[r²SCAN] Sc8NiGa3 [P63mc]: density of electronic states at ε_F = 0.47 per eV per atom
[r²SCAN] NbMoGaC [#164]: density of electronic states at ε_F = 0.46 per eV per atom